Simulation summary

We ran r2SCAN on CdSnO2 (P4/nmm, #129) (remark: doubtful: it includes the strain energy of another functional's geometry) and found that its formation energy per atom is -1.10 eV per atom.
We ran PBE on Ru2PtNiGe4 (Pm, #6) (+1.6% equibiaxial strain in (001)) and found that its E_strained − E_unstrained is 5.573 meV per atom and its average in-plane normal stress (+ tensile, − compressive) is 3.737 GPa.
We ran r²SCAN+D3(BJ) on TiOCl (Pmmn) (+3% biaxial strain in the (001) plane, other dimensions held) and found that its density of states N(E) averaged over approximately E_F ± 0.2 eV is 0.542 states/eV per atom.
We ran PBE on VRuO4 (Cmmm, #65) (uniaxially strained by +2.4% along [001]) and found that its unit-cell parameter a is 6.537 angstrom, its unit-cell edge length b is 6.615 angstrom, its lattice parameter c is 2.866 angstrom, its D_calc is 5.788 g/cm^3, its avg. NN distance r_NN is 1.925 angstrom and its shortest V–neighbor distance in the first coordination shell is 1.906 angstrom.
We ran r2SCAN on Mo2SSe2Te (P3m1, #156) (remark: doubtful: it includes the strain energy of another functional's geometry) and found that its formation energy per atom is -0.65 eV per atom.
We ran MACE-MPA-0 (machine-learned potential) on MoCu5 (R-3c) and found that its volume is 12.7 Å3/atom.
We ran rev-vdW-DF2 on WMo2ReS8 (Pmm2, #25) and found that its volume is 17.8 Å3/atom.
We ran r2SCAN on AlB3N4 (P-43m, #215) (uniaxially strained by +4.5% along [111]) and found that its calculated energy band gap is 4.00 eV.